Calculated properties

Q: What does r2SCAN+rVV10 give for CaPo (space group P63/mmc)?
A: The shear modulus is 23 GPa and the Young's modulus is 57 GPa.